Simulation summary

At the LAK on r2SCAN geometries level, an O atom (bonded to 2 Ga and 1 Zn; 2.80 Å from the defect) at interstitial H (charge -1; as H on metal; nearest metals In at 1.7 Å, Zn at 2.5 Å, Ga at 2.7 Å, Ga at 2.7 Å and Ga at 3.6 Å) in amorphous InGaZnO4 (cooled at 3 K/ps) (remark: such values missed their lab check; a learned potential made the glass; usually not the lowest form at this charge; includes a lasting rearrangement of the glass) shows a ¹⁷O quadrupolar coupling constant C_Q of 4.41 MHz. According to HSE06 on r2SCAN geometries, an O atom (bonded to 2 Ga and 1 Zn; to 1 Ga and 2 Zn without the defect; 2.02 Å from the defect) at an O vacancy (charge 0; the missing O was bonded to 3 Ga; nearest metals Ga at 1.4 Å, Ga at 1.7 Å, Ga at 1.9 Å, Zn at 3.5 Å and Zn at 3.5 Å) in amorphous phase of In-Ga-Zn-O with 1:3:2 cation stoichiometry (remark: such values missed their lab check; a learned potential made the glass) has a ¹⁷O quadrupolar coupling constant C_Q of 6.20 MHz.